Simulation summary

B1-phase GaN with Zn occupying 16.7% and Hf occupying 16.7% of cation sites, fully relaxed, single Ga32Zn8Hf8N48 SQS / HSE06 on r2SCAN+rVV10 geometries (remark: the same calculation in r2SCAN+rVV10 missed its lab check) / energy relative to the wurtzite phase: 573.3 meV per formula unit
amorphous InGaZnO4 of low density (5.24 g/cm³), Ga atom (with a share of the trapped electrons; neighbours O at 1.90, 1.91 and 2.06 Å; nearest metal Zn at 2.50 Å; 1.68 Å from the defect) at an O vacancy (charge 0; the missing O was bonded to 2 Ga and 1 Zn; nearest metals Zn at 1.4 Å, Ga at 1.7 Å, Ga at 2.8 Å, Ga at 3.6 Å and In at 3.7 Å) / r²SCAN (remark: a learned potential made the glass) / gain of s electrons in the atom's sphere (relative to the same atom without the defect): 0.13
Si(100)-(2×1), with one H on each dimer atom, C atom (in C5H9O2; bonded to H, O and 2 C) of reacted acetylacetone (enol) (turned into C5H9O2 (with H from the slab, on Si)), coverage 0.85 per nm² / r2SCAN ΔSCF on r2SCAN+rVV10 geometries (remark: not checked against measurements; other products may be lower) / core-level C 1s binding-energy shift (relative to C bonded to O and 2 C in gaseous Hacac, 1.25, 1.43 and 1.50 Å from its heavy neighbours): -1.91 eV / initial-state part of the C 1s shift (relative to C bonded to O and 2 C in gaseous Hacac, 1.25, 1.43 and 1.50 Å from its heavy neighbours): -0.31 eV / final-state (screening) part of the C 1s shift (relative to C bonded to O and 2 C in gaseous Hacac, 1.25, 1.43 and 1.50 Å from its heavy neighbours): -1.60 eV
an isolated pair of neutral Co and Lu atoms, lowest electronic state found, relative to the separate atoms / scalar-relativistic CCSD(T) (remark: not checked against measurements; less sure, as one determinant describes the pair poorly) / interaction energy (0.8 Å apart): 366.6 eV / interaction energy (0.9 Å apart): 207.2 eV / interaction energy (1 Å apart): 120.3 eV / interaction energy (1.1 Å apart): 70.45 eV / interaction energy (1.2 Å apart): 40.81 eV / interaction energy (1.3 Å apart): 22.93 eV
amorphous HfO2 with 6.7 OH per nm², C atom (in C2F3O2; bonded to 2 O and C) of reacted CF3COOH (split into C2F3O2 (on Hf) and H (on O)), coverage 0.84 per nm² / r2SCAN on r2SCAN+rVV10 geometries (remark: one small patch, and a learned potential made the glass; other products may be lower) / Bader charge of C (ground state): 1.77 e
Σ3 (112)[1-10] symmetric tilt grain boundary of CsCl-structured NiAl with substitutional Mn on Al sites, solute coverage of 1.24 nm⁻² / LDA / magnetic moment of the Mn solute: 3.14 μB
MoSi2 (space group I4/mmm, tetragonal), V_Si / r2SCAN + defect scattering theory (remark: not checked against measurements; only the initial slope, as a whole at.% may add far less; may not be converged with the cell's size) / residual resistivity in the dilute limit (averaged over directions): 233 μΩ cm per at.% / residual resistivity in the dilute limit (along a): 244 μΩ cm per at.% / residual resistivity in the dilute limit (along c): 210 μΩ cm per at.%
GaN, V_N-Fe_Ga associate, charge +1, spin 5/2, about Cs symmetry, nucleus: Ga with 4 N at 1.94 to 1.97 Å, 3.18 Å from the atom with the most spin, mean of 2 alike / HSE06 / quadrupole coupling eQVzz/h of ⁶⁹Ga: 7.52 MHz / field-gradient asymmetry η: 0.42 / net spin on the atom (in its Voronoi cell): 0.009 electrons / net s spin on the atom (in its PAW sphere): 0.002 electrons / net p spin on the atom (in its PAW sphere): 0.005 electrons / net d spin on the atom (in its PAW sphere): 0.004 electrons
Cl-saturated Si(001)-(2×1) surface, reaction AsH3(g) + Cl* → AsH2* + HCl(g) (exchange with a surface group; the two bonds swap partners) at a surface Ge atom next to Si, 2.36 nm² surface cell / r2SCAN+rVV10 (remark: not checked against measurements; includes a rearrangement after desorption) / desorption energy of the gaseous product: -0.17 eV
Si-terminated fluorite CoSi2(111) / 3 atomic planes of Ta-terminated rock-salt TaN(111) / Si-terminated fluorite CoSi2(111) junction, stack listed bottom to top, 9:13:9 surface unit cells, maximum strain 0.4%, twist between close-packed rows of successive crystals 14° then 14°, leads aligned / PBEsol + Landauer transport (remark: the same calculation in r2SCAN missed its lab check on sharp joins of pure metals; an idealized interface) / specific resistance: 2.55 fΩ m² / mean electron reflection probability: 68.2 % / Landauer conductance per area: 0.2670 ×10¹⁵ S/m²
polar orthorhombic (Pca21) ZrO2 with Lu on 12.5% of the cation sites and Ta on 12.5% of the cation sites, stress-free, one quasi-random Zr24Lu4Ta4O64 cell, uniform polarization reversal with oxygen crossing the cation planes, through Pbcm / r2SCAN+rVV10 (remark: this method missed its lab check; real films switch at far lower fields) / intrinsic coercive field from the path's steepest slope (forward): 14.7 MV/cm / intrinsic coercive field from the path's steepest slope (backward): 15.2 MV/cm
CoSi2 (space group Fm-3m), fluorite-type structure, under a constant hydrostatic pressure of 4 GPa, in shear on (001) along [110], other stresses relaxed, stress and strain counted from the hydrostatic state / r²SCAN (remark: past the first instability in r2SCAN) / lowest phonon frequency (over a small supercell's wavevectors without the translations, negative if imaginary, at 14% shear strain): -1.96 THz